Simulation summary

CaCdO2 (R-3m); WC (remark: doubtful: it includes the strain energy of another functional's geometry); heat of formation -2.07 eV atom⁻¹
CaAuZn2Si (I4mm); r2SCAN+SOC; heat of formation -0.50 eV atom⁻¹